{"compound": "AlFe2Mn", "space_group": "I4/mmm", "method": "PBEsol", "shear modulus (VRH average) [GPa]": 148.7, "polycrystalline Young's modulus (Hill) [GPa]": 366.1, "maximum spin magnetic moment on a single atom [μB]": 2.080, "νH": 0.231, "polycrystalline longitudinal elastic wave velocity vl [km s⁻¹]": 7.613, "polycrystalline transverse sound velocity [km s⁻¹]": 4.501}
{"compound": "C", "space_group": "Fd-3m", "method": "r2SCAN+D3(BJ)", "remark": "without LO-TO splitting", "highest-frequency Γ mode without LO–TO splitting [cm⁻¹]": 1333, "experiment": "highest zone-centre phonon 1332 cm⁻¹ (diamond, single crystal, Raman)"}